Simulation summary

amorphous phase of InGaZnO4 (270 K/ps quench), Zn atom (bonded to 5 O at 1.94 to 2.24 Å), defect-free, quenched sample 3 / LAK on r2SCAN geometries (remark: such values missed their lab check; a learned potential made the glass) / ⁶⁷Zn quadrupolar coupling constant C_Q 24.4 MHz